Computed values

rev-vdW-DF2 gives the transition state for diffusion of B into the Ni-terminated δ-Ni2Si(100) surface (b < a < c setting, 1.9 B/nm², between the best surface site and the best site within 2.15 Å of the surface) a lower transverse-mode frequency of boron in the rigid-lattice approximation of 664 cm^-1 and an upper transverse-mode frequency of boron in the rigid-lattice approximation of 713 cm^-1.

rev-vdW-DF2 predicts that the TS geometry for migration of atomic boron into Cu(100) (B at 1.7 at./nm², between its strongest binding sites 0 to 2.15 Å and 2.15 to 4.3 Å under the surface) (remark: a whole plane shifted sideways, so it may depend on the slab's size) has a lower transverse-mode frequency of boron in the rigid-lattice approximation of 493 cm^-1 and an upper transverse-mode frequency of boron in the rigid-lattice approximation of 717 cm^-1.

rev-vdW-DF2 predicts that subsurface B_i at the Si/Ti-terminated C54-TiSi$_{2}$(131) surface (cell axes ordered a < b < c, 1.4 B/nm², most stable subsurface site (0–2.15 Å)) has a lowest of the three B normal-mode frequencies in a rigid host of 394 cm^-1, a second lowest of the three B normal-mode frequencies in a rigid host of 494 cm^-1 and a frequency ν of the stiffest of the three localized B modes with the host held fixed of 504 cm^-1.